Within r²SCAN with HSE06 band edges, silicon substituting for nitrogen (Si_N) in GaN (remark: an unsure finite-size correction; the host's gap may be too narrow; this method missed its lab check) is found to have a (+3/+5) charge transition level above the VBM of 0.63 eV, a (+3/+5) charge transition level below the CBM of 2.59 eV, a (+1/+3) charge transition level above the VBM of 0.74 eV and a (+1/+3) charge transition level below the CBM of 2.48 eV.

Within HSE06, yttrium substituting for hafnium adjacent to nitrogen substituting for oxygen (Y_Hf–N_O) in HfSiO4 in I41/amd (in its lowest form at each charge) (remark: the pair may not be bound; not checked against measurements) is found to have a (−1/0) charge transition level above the VBM of 2.01 eV, a ∂(ε(0/-1) − E_VBM)/∂P of 1 meV/GPa and a pressure coefficient of the energy separation from the (0/-1) level up to the CBM of 23 meV/GPa.

Within DD-RSH-CAM, substitutional K on the Ti site in macedonite (PbTiO3) is found to have a (−3/−1) charge transition level above the VBM of 0.75 eV and a (−3/−1) charge transition level below the CBM of 3.11 eV.

Ru on Sc's site in cubic Sc2O3 in Ia-3 (on the 8a site with 6 O neighbours at a mean 2.12 Å) was studied in r²SCAN with HSE06 band edges (remark: not converged with the cell's size; less sure for a partly filled d or f shell; a charge may not be stable; an unsure finite-size correction; the carriers may be the host's own; the host's gap may be too narrow), where its (+3/+4) charge transition level above the VBM equals 0.02 eV and its (+3/+4) charge transition level below the CBM equals 5.67 eV.